Calculated properties

Within DFT-r2SCAN, IrCo$_{3}$ intermetallic (Pm$\bar{3}$m, cubic) (same cell size and shape as TaCo$_{3}$) (remark: doubtful; without LO-TO splitting) is found to have a highest zone-center phonon of 249 cm-1.